First-principles data

We ran r2SCAN on the (11-22) surface of hexagonal Ge3 Hf5 N1 in P6_3/mcm, hexagonal and found that its γ_surf is 1.83 J m⁻². When the (10-1) surface of monoclinic ordered TlAgHg0.5Zn1.5As2Se6 in C2, monoclinic is calculated with r2SCAN (remark: may be polar), the γ_surf is 0.40 J m⁻². When the (10-11) surface of trigonal indium tin tantalum oxide InSnTaO6 in P321, trigonal is calculated with r2SCAN, the γ_surf is 1.22 J m⁻². When the (311) surface of cubic NaAg2 intermetallic in Fd-3m, cubic is calculated with r2SCAN, the γ_surf is 0.70 J m⁻². We ran PBEsol on the (100) surface of Y6Al2O in Fm-3m and found that its γ_surf is 1.12 J m⁻². We ran r2SCAN on the (331) surface of cubic iridium indium arsenide IrInAs in F-43m, cubic (remark: perhaps lowered by a distortion) and found that its γ_surf is 0.66 J m⁻². We ran r2SCAN on the (110) surface of Ta3NbTc4 in Im-3m and found that its γ_surf is 3.15 J m⁻². When the (110) surface of monoclinic H1 P1 Pt1 Se1 in Pc, monoclinic is calculated with r2SCAN (remark: may be polar), the γ_surf is 0.65 J m⁻². We ran r²SCAN+rVV10 on the (001) surface of triclinic (C2H6)(CH4)(HCl)2(PClF2) in P1, triclinic (remark: perhaps lowered by a distortion) and found that its γ_surf is 0.07 J m⁻². We ran r²SCAN+U on the (10-17) surface of rhombohedral Ni3 O6 Si1 in R3, rhombohedral (remark: may be polar) and found that its γ_surf is 1.39 J m⁻². We ran r²SCAN+U on the (11-24) surface of hexagonal zinc manganese molybdenum oxide ZnMnMo3O8 in P6_3mc, hexagonal and found that its γ_surf is 1.18 J m⁻². When the (101) surface of monoclinic ordered FeSe1.5S0.5 in P2_1, monoclinic (no spin) is calculated with r²SCAN+rVV10 (remark: may be polar), the γ_surf is 1.41 J m⁻². When the (11-1) surface of monoclinic B1 Cd1 Na1 S3 in Cc, monoclinic is calculated with r2SCAN, the γ_surf is 0.44 J m⁻². When the (010) surface of monoclinic As1 Cs3 Te3 in P2_1/c, monoclinic is calculated with r²SCAN+rVV10, the γ_surf is 0.24 J m⁻². When the (100) surface of ZrPtGe in F-43m is calculated with r2SCAN, the γ_surf is 2.00 J m⁻². When the (001) surface of monoclinic ordered MgHg0.25Cd0.75ZnAs2 in C2/c, monoclinic is calculated with r2SCAN, the γ_surf is 0.53 J m⁻².